According to GGA-PBEsol, AgCuAl in P3m1, #156 has a near-Fermi-level density of states (DOS, window half-width ≈ 0.2 eV) of 0.305 states/eV per atom, an average Fermi velocity of 9.197 10⁵ m/s, a G$_{Hill}$ of 39.35 GPa, an E$_{Hill}$ of 106.5 GPa, a second-order elastic constant C$_{11}$ of 176.4 GPa and a second-order elastic constant C$_{12}$ of 99.51 GPa.

At the revPBE level, WHfSi in I4mm, #107 shows a near-Fermi-level density of states (DOS, window half-width ≈ 0.2 eV) of 0.441 states/eV per atom and an average Fermi velocity of 4.129 10⁵ m/s.